Q: What does r2SCAN molecular dynamics give for the recoil ejection of SiH2 from the surface of Si0.5Ge0.5(100)-(2×1), with one H on each dimer atom, then modified (added HCl: 1.6 per nm²) (kick along the outward normal to the group SiH2 as a whole, which has 1 Si-Si and 1 Si-Ge bonds to the surface and whose Si lies 1.87 Å below the highest atom, 1.22 nm² cell at 0 K, one trajectory after a recoil of 5.673 eV)?
A: The greatest force pulling the SiH2 back is 3.48 eV/Å, the rise of the SiH2 at the greatest force is 0.96 Å, the angle of its flight from the normal (as the SiH2 comes clear) is 24 degrees, the kinetic energy of its lateral motion (as the SiH2 comes clear) is 0.02 eV, the kinetic energy of its rotation and vibration (as the SiH2 comes clear) is 0.08 eV and the kinetic energy of the slab (as the SiH2 comes clear) is 0.50 eV.